An F atom (bonded to 2 Hf of the surface) of reacted XeF2 (split into Xe (on Hf) and 2 × F (on Hf)) on bare monoclinic HfO2(-111) (coverage 0.76 per nm²) was studied in PBEsol ΔSCF on r²SCAN+rVV10 geometries (remark: not checked against measurements; other products may be lower), where its core-level F 1s binding-energy shift (relative to F bonded to Xe in gaseous XeF2) equals -1.23 eV. Within transition-state theory on r²SCAN+rVV10, the reaction O-H* + SiH3(nBu) → O-SiH2(nBu)* + H2 (SiH3(nBu) = butylsilane) on SiOCH model surface of methylated a-SiO2 (2.8 Si-CH3/nm², 1.4 OH/nm²) (1.45 nm² surface unit cell, gas-phase pressure of 10 Pa) (remark: this method missed its lab check on sticking probabilities; one patch of a glass that a learned potential made; the slab may have a lower form) is found to have a Arrhenius activation energy of the reaction from the adsorbed state (250 °C) of 1.47 eV, a log10 of the prefactor of the reaction from the adsorbed state in s⁻¹ (250 °C) of 11.7, a log10 of the rate constant of the reaction from the adsorbed state in s⁻¹ (250 °C) of -2.4, a log10 of the reverse rate constant in s⁻¹ (250 °C) of -12.1 and a log10 of the reaction probability per collision (250 °C) of -15.1. TiO2 in the rutile structure with Ti partially replaced by Lu and Ta (1 and 1, respectively, in 8 formula units) (lowest-energy configuration found, relaxed to zero stress, space group Cm, parent rutile axes with a ≤ b) was studied in r²SCAN+rVV10 (remark: this method missed its lab check; the cell is polar, so this may be a frozen ferroelectric's response; undoped rutile TiO2 comes out much too soft), where its soft-mode frequency along a equals 31 cm-1, its soft-mode frequency along b equals 31 cm-1, its soft-mode frequency along c equals 87 cm-1, its soft-mode share of the ionic permittivity along a equals 0.48, its soft-mode share of the ionic permittivity along b equals 0.48 and its soft-mode share of the ionic permittivity along c equals 0.40. The reaction Hf(C2H5)* + 3 F* → Hf vacancy + HfF3(C2H5)(g) at a top Hf atom (originally bonded to 6 F) on amorphous-state HfF4 (1.39 nm² surface cell) was studied in RPBE//r²SCAN+rVV10 (remark: not checked against measurements; one site of one small amorphous model), where its desorption energy of the etch product equals 0.67 eV. Within ωB97M-V/SMD//B3LYP-D4, B–O bond cleavage in B(OH)F-OSi(OH)3 (a borosilicate glass cluster model) by HF in aqueous solution (extra explicit waters: 3, etchant: 1 M, mechanism: associative) (remark: this method missed its lab check) is found to have an electronic energy of the reactant complex relative to the separated reactants of -43.7 kJ/mol, an electronic energy of the first transition state relative to the separated reactants (B-F forms and H transfer) of -33.1 kJ/mol, an electronic energy of the first intermediate relative to the separated reactants (adduct) of -77.9 kJ/mol, an electronic energy of the second transition state relative to the separated reactants (H transfer) of -55.6 kJ/mol, an electronic energy of the second intermediate relative to the separated reactants (adduct) of -59.3 kJ/mol and an electronic energy of the third transition state relative to the separated reactants (B-O breaks) of -37.5 kJ/mol. Within HISS, a Si dangling bond (backed by three C) with added SH near the interface of SiO2 on the polar faces of 4H-SiC (4H-SiC(0001) Si-face/SiO2, interface no. 1, 0.8 Å on the semiconductor side) (remark: one site in one model; the site was built around H, so may be tight; a lower structure may be missing; the passivant also bonds to other atoms; not checked against measurements) is found to have a passivation reaction energy (negative if exothermic) exchanging atoms with orthorhombic S8 and H2 molecules (Fermi level at mid-gap of 4H-SiC) of -0.32 eV and a passivation reaction energy (negative if exothermic) from H2S, releasing 1/2 H2 (Fermi level at mid-gap of 4H-SiC) of 0.18 eV. Within RPBE on r²SCAN+rVV10 geometries, one Sc atom on free-standing monolayer GaS with one S vacancy in the upper face (remark: not checked against measurements; leaving the opening costs more) is found to have a barrier to pass through the sheet from its deepest site of 2.18 eV. Within DFT-HSE06, an O vacancy near the interface of orthorhombic Hf0.5Zr0.5O2(100) on amorphous SiO2 (3.0 Å into the orthorhombic Hf0.5Zr0.5O2 from interface 2, at a site bonded to 2 Hf + 1 Zr, Fermi level at the VBM of orthorhombic Hf0.5Zr0.5O2, against O2 molecules) (remark: one site in one model; not checked against measurements) is found to have a formation energy (charge +2) of -2.64 eV and a formation energy (charge +1) of 1.58 eV. Hf3Ge2 (space group P4/mbm) (r2SCAN structure) was studied in DFT-HSE06, where its mean Fermi velocity equals 4.74 ×10⁵ m/s. Substitutional Be in diamond cubic silicon (most stable configuration of each charge state) was studied in DD-r²SCAN, where its transition level above valence band (-1/-2) equals 0.43 eV, its pressure coefficient of the transition level's height above the valence band (-1/-2) equals -5 meV/GPa and its pressure coefficient of the transition level's depth below the conduction band (-1/-2) equals -12 meV/GPa. Within LAK on r²SCAN geometries, an O vacancy holding one H (charge 0; as H on metal; the missing O was bonded to 2 In and 1 Ga; nearest metals In at 1.9 Å, Ga at 2.0 Å, In at 2.2 Å, Zn at 3.9 Å and Zn at 3.9 Å) in amorphous InGaZnO4 of low density (5.53 g/cm³) (remark: not checked against measurements; a learned potential made the glass; this form is never the stable one in HSE06) is found to have a standard deviation of the whole ESR pattern from In, Ga and H hyperfine splittings of 298.9 mT, a standard deviation of the whole ESR pattern from In, Ga and H hyperfine splittings (without the nucleus that adds most) of 176.4 mT and a participation ratio of the spin (as a share of a cell of about 170 atoms) of 0.052. A Ga vacancy defect in wurtzite gallium nitride (space group P63mc, No. 186) (spin state with total moment 2 μB for defect charge -1 and 1 μB for defect charge -2) was studied in DFT-HSE06 (remark: such values missed their lab check), where its relaxation energy (charge -1, from the geometry of charge -2) equals 0.52 eV, its Huang Rhys factor (charge -1, from the geometry of charge -2) equals 12, its effective phonon energy (charge -1, along the -1/-2 configuration coordinate) equals 35 meV, its relaxation energy (charge -2, from the geometry of charge -1) equals 0.57 eV, its Huang Rhys factor (charge -2, from the geometry of charge -1) equals 13 and its effective phonon energy (charge -2, along the -1/-2 configuration coordinate) equals 39 meV. H2O on clean amorphous Al2O3 (adsorbed without dissociation, 0.90/nm²) was studied in ωB97M-V//r²SCAN+rVV10 (remark: not checked against measurements; one small patch, and a learned potential made the glass; at best metastable, as a reacted form is lower in r2SCAN+rVV10), where its adsorption energy (negative if bound) equals -1.31 eV. Within RPBE, the TiC(100)-supported Cu_2 cluster (bare support) (most stable cluster geometry obtained, surface reaction not included) (remark: the same calculation in r2SCAN+rVV10 missed its lab check) is found to have a binding energy per atom against isolated adatoms (positive if bound) of 0.30 eV, an energy to detach one atom as an isolated adatom of 0.60 eV, an energy per atom relative to the bulk metal of 0.94 eV and a binding energy per atom against free atoms (positive if bound) of 2.10 eV. Within transition-state theory on r²SCAN+rVV10, the reaction [C4H7O]* + Ru(dmbd)(CO)3 → [C4H7O]Ru(dmbd)(CO)2* + CO (Ru(dmbd)(CO)3 = tricarbonyl(2,3-dimethylbutadiene)ruthenium) at a full inhibitor layer of butanal (bound by butanal → C4H7O* + ½ H2; 5.6 per nm²) on bare TiN(100) surface (1.78 nm² surface unit cell, gas-phase pressure of 10 Pa) (remark: not checked against measurements; a spectator ligand has slipped on or left its metal; with estimated vibrations) is found to have a Arrhenius activation energy of the reaction from the adsorbed state (250 °C) of 2.97 eV, a log10 of the prefactor of the reaction from the adsorbed state in s⁻¹ (250 °C) of 11.1, a log10 of the rate constant of the reaction from the adsorbed state in s⁻¹ (250 °C) of -17.5, a log10 of the reverse rate constant in s⁻¹ (250 °C) of 12.7 and a log10 of the reaction probability per collision (250 °C) of -31.2. The reaction O-H* + SnMe4 → O-SnMe3* + CH4 (first ligand exchange) on hydroxylated wurtzite ZnO(0001), with 5.6 bridging OH per nm² (1.08 nm² cell) was studied in transition-state theory on HSE06-D3(BJ)//r²SCAN+rVV10 (remark: r2SCAN+rVV10 missed its lab check on barriers; the polar slab has an unscreened field), where its log10 of the rate constant of crossing the barrier in s⁻¹ (from the adsorbed state, 100 °C) equals 3.1, its log10 of the rate constant of crossing the barrier in s⁻¹ (from the adsorbed state, 200 °C) equals 5.0, its log10 of the rate constant of crossing the barrier in s⁻¹ (from the adsorbed state, 300 °C) equals 6.3 and its log10 of the rate constant of crossing the barrier in s⁻¹ (from the adsorbed state, 400 °C) equals 7.1. the gas-phase ligand exchange WF6 + AlI3 → WF5I + AlFI2 was studied in PBE0-D3(BJ)//ωB97X-D3(BJ) (remark: not checked against measurements), where its reaction enthalpy at 298 K equals 27.7 kJ/mol. Within HSE06-D3(BJ)//r²SCAN+rVV10, the reaction O-H* + Ru(EtCp)2 → O-Ru(EtCp)* + EtCpH (Ru(EtCp)2 = bis(ethylcyclopentadienyl)ruthenium) at a full inhibitor layer of 3-hexyne (bound by hexyne + H* → C6H11*; 2.7 per nm²) on a-TiO2 slab with 4.1 surface OH per nm² (1.46 nm² supercell) (remark: not checked against measurements; one patch of a glass that a learned potential made; the separated products may be too high) is found to have a reaction energy (from the separated reactants to the separated products) of 2.36 eV. The reaction O-H* + HfCp(NMe2)3 → O-Hf(NMe2)3* + CpH (HfCp(NMe2)3 = (cyclopentadienyl)tris(dimethylamido)hafnium) on monoclinic ZrO2(-111), hydroxylated (4.5 bridging OH per nm²) (1.33 nm² surface unit cell, gas-phase pressure of 10 Pa) was studied in transition-state theory on optB88-vdW//r²SCAN+rVV10 (remark: r2SCAN+rVV10 missed its lab check on sticking probabilities; a lower, reacted state exists; includes a rearrangement of the surface; other bonds change too; with estimated vibrations), where its log10 of the rate constant of the reaction from the adsorbed state in s⁻¹ (250 °C) equals 8.5. the aqueous-phase Si-Si bond-breaking reaction of HF with SiH(GeH3)2-SiH3 (a model compound for SiGe) (reactants plus 3 explicit H2O, etchant conc. 1 M, direct non-adduct route) was studied in PBE0-D3(BJ)/SMD//B3LYP-D4 (remark: this method missed its lab check), where its Gibbs energy of the reactant complex relative to the separated reactants (25 °C) equals 28.5 kJ/mol, its Gibbs energy of the transition state relative to the separated reactants (Si-F forms, Si-Si breaks and 3 H transfers, 25 °C) equals 126.4 kJ/mol and its Gibbs energy of the product complex relative to the separated reactants (25 °C) equals -11.5 kJ/mol. Within harmonic transition-state theory on r²SCAN+rVV10//rev-vdW-DF2, Rh(CH2CHCH2)3(ads) → Rh(CH2CHCH2)2(CH2CHCH)(ads) + H(ads) on Rh(111) at a H precoverage of 5.1 nm⁻² (surface cell area 1.57 nm²) (remark: the same calculation in rev-vdW-DF2 missed its lab check on clean surfaces' barriers; the slab's lower magnetic state isn't used; may be too fast, as any rise to the separated fragments isn't counted) is found to have a log10 of the forward rate constant in s⁻¹ (200 °C) of 9.0, a log10 of the forward rate constant in s⁻¹ (300 °C) of 9.6 and a log10 of the forward rate constant in s⁻¹ (400 °C) of 10.1. wurtzite AlN with Be on 12.5% of the cation sites and Si on 12.5% of the cation sites (stress-free, one quasi-random Al36Be6Si6N48 cell) was studied in r²SCAN+rVV10, where its effective coordination number of Al equals 3.9, its mean bond length of Al equals 1.878 Å, its effective coordination number of Si equals 3.9, its mean bond length of Si equals 1.766 Å, its effective coordination number of Be equals 3.8 and its mean bond length of Be equals 1.800 Å. Within r²SCAN on r²SCAN+rVV10 geometries, the reaction Si-O + HF → Si-F + H-O of one molecule with one Si-O bond in MgSiO3 with an amorphous structure (mean value for 3 representative bonds) (remark: the same calculation in r2SCAN+rVV10 missed its lab check on reaction energies; a learned potential made the glass; the search is unsure in glasses with a metal; many such bonds gave no path; at some sites the attacked bond doesn't fully break; at some sites the search may have missed a lower form) is found to have a reaction energy (from the free gas and the empty glass, negative if favourable) of -0.21 eV. interstitial Si inside the layer in free-standing monolayer 2H-WS2 was studied in r²SCAN+rVV10 (remark: the same atoms are lower as another defect; not checked against measurements), where its formation energy when neutral (from diamond-structure Si) equals 5.13 eV. Within r²SCAN on r²SCAN+rVV10 geometries, a C atom (in C8H10O2Ru; bonded to 3 H and C; one of 2 alike) of reacted tricarbonyl(2,3-dimethylbutadiene)ruthenium (split into C8H10O2Ru (on Mo) and CO (on Mo)) on adsorbate-free Mo (110) facet (surface coverage 0.89 nm⁻²) (remark: other products may be lower; the hole is probably overscreened in this small cell; a charge-transfer final state, so the main line may lie higher) is found to have a Bader charge of C (with the core hole, counting its charge) of -1.11 e and an adsorbate's gain of Bader electrons with the core hole (which overstates the charge transfer) of 0.76. interstitial H near the interface of SiO2 on Si(001) (model 2) (0.1 Å into the Si from interface 2, bonded to 2 Si at charge +1, bonded to 1 Si at charge -1) was studied in HISS (remark: one site in one model; the same calculation in HSE06 missed its lab check), where its transition level above valence band of Si (+1/0) equals 0.77 eV. the aqueous cleavage of the Ge-H bond of GeH(GeH3)2-H (a cluster model of germanium) by two HF (extra explicit H2O: 3, etchant: 1 mol/L, preassociated, pathway: direct, no adduct) was studied in LC-ωPBE-D3(BJ)/SMD//B3LYP-D4 (remark: this method missed its lab check; the change with temperature is unreliable; ωB97M-V's barriers for Ge and SiGe are far above those from measured etch rates), where its log10 of the Eyring rate per bond in s⁻¹ (80 °C, 1 mol/L of preassociated etchant) equals -9.8. Within RPBE-D3//r²SCAN+rVV10, GaEt3 adsorbed on a free monolayer of MoS2 (adsorbed without dissociation, 0.72/nm²) (remark: not checked against measurements) is found to have an adsorption energy (negative if bound) of -0.80 eV. A pair of substitutional W and Cl atoms on the Cu sublattice of copper (space group Fm-3m, No. 225) (2.47 Å pair in a 108-site cell, parent sites 2.53 Å apart, 4 host atoms common to both first shells) was studied in DFT-r2SCAN, where its shortest Cl-Cu distance equals 2.54 Å and its displacement of Cl off the lattice site equals 0.06 Å. An indium–phosphorus divacancy in zinc-blende indium phosphide (space group F-43m, No. 216) (charge -1, spin 1/2, about C3v symmetry, nucleus: P with 4 In at 2.56 Å, 6.33 Å from the atom with the most spin, mean of 3 alike) was studied in DFT-HSE06 (remark: this charge is never the stable one; the isotropic part lacks core polarization), where its isotropic ³¹P hyperfine coupling a equals 17.4 MHz and its axial ³¹P hyperfine coupling b (A∥ = a + 2b) equals 2.25 MHz. Cl⁻-induced Ga–N bond scission in the GaN model cluster Ga(OH)2(H2O)-NHGa(OH)2(H2O) in water (microsolvated by 3 extra waters, 1 mol/L etchant, metal binds the entering ligand first) was studied in LC-ωPBE-D3(BJ)/SMD//B3LYP-D4 (remark: this method missed its lab check; includes the metal's uptake of water; the metal may hold too few waters; forms with a further bridge, which can be much lower, were left out), where its Gibbs energy of the reactant complex relative to the separated reactants (25 °C) equals 0.4 kJ/mol, its Gibbs energy of the intermediate relative to the separated reactants (with the bond whole and a new group other than water on the metal, 25 °C) equals -9.9 kJ/mol, its Gibbs energy of the second transition state relative to the separated reactants (Ga-N breaks, 25 °C) equals 47.7 kJ/mol and its Gibbs energy of the product complex relative to the separated reactants (25 °C) equals -25.5 kJ/mol. Within DFT-PBEsol, rock-salt GaN co-doped with 25 at.% Zn and 25 at.% Hf (cation basis) (fully relaxed Ga24Zn12Hf12N48 supercell, one special quasi-random structure) (remark: the same calculation in r2SCAN+rVV10 missed its lab check) is found to have an energy relative to the wurtzite phase of 343.0 meV per formula unit.